DFT results

- CsNaGe2Br6 (C2/c): r2SCAN+rVV10 average QTAIM atomic volume of Cs 39.9 Å^3, average QTAIM atomic volume of Na 11.1 Å^3, average QTAIM atomic volume of Ge 22.6 Å^3, average QTAIM atomic volume of Br 40.3 Å^3
- monoclinic Pd5As (#12): r2SCAN meta-GGA average QTAIM atomic volume of Pd 15.4 Å^3, average QTAIM atomic volume of As 13.7 Å^3
- rhombohedral Na2LiCrCl6 (#146): r2SCAN+U average QTAIM atomic volume of Na 9.5 Å^3, average QTAIM atomic volume of Li 3.9 Å^3, average QTAIM atomic volume of Cr 9.2 Å^3, average QTAIM atomic volume of Cl 30.8 Å^3
- hexagonal Ca3Mg12Rh4 (#194): r2SCAN meta-GGA average QTAIM atomic volume of Ca 15.9 Å^3, average QTAIM atomic volume of Mg 9.9 Å^3, average QTAIM atomic volume of Rh 57.0 Å^3
- hexagonal TaRu3 (#187): r2SCAN meta-GGA average QTAIM atomic volume of Ta 14.4 Å^3, average QTAIM atomic volume of Ru 14.7 Å^3
- Sr3TaO6 (P21/c): r2SCAN meta-GGA average QTAIM atomic volume of Sr 16.8 Å^3, average QTAIM atomic volume of Ta 9.0 Å^3, average QTAIM atomic volume of O 15.5 Å^3
- orthorhombic Y4Ir3Ga (#25): r2SCAN meta-GGA average QTAIM atomic volume of Y 15.8 Å^3, average QTAIM atomic volume of Ir 29.6 Å^3, average QTAIM atomic volume of Ga 24.0 Å^3
- orthorhombic Ta3RuRh2 (#74): r2SCAN meta-GGA average QTAIM atomic volume of Ta 13.7 Å^3, average QTAIM atomic volume of Ru 17.7 Å^3, average QTAIM atomic volume of Rh 17.6 Å^3
- orthorhombic ordered Hf0.5Zr0.5B2 (#47): r2SCAN meta-GGA average QTAIM atomic volume of Hf 11.7 Å^3, average QTAIM atomic volume of Zr 11.7 Å^3, average QTAIM atomic volume of B 9.3 Å^3
- monoclinic CaMg3Pt (#11): r2SCAN meta-GGA average QTAIM atomic volume of Ca 15.0 Å^3, average QTAIM atomic volume of Mg 17.4 Å^3, average QTAIM atomic volume of Pt 47.8 Å^3
- monoclinic K3La2DyTe6 (#12): r2SCAN+rVV10 average QTAIM atomic volume of K 22.5 Å^3, average QTAIM atomic volume of La 23.7 Å^3, average QTAIM atomic volume of Dy 18.3 Å^3, average QTAIM atomic volume of Te 52.2 Å^3
- monoclinic Na3SbF6 (#14): r2SCAN meta-GGA average QTAIM atomic volume of Na 8.5 Å^3, average QTAIM atomic volume of Sb 15.4 Å^3, average QTAIM atomic volume of F 16.9 Å^3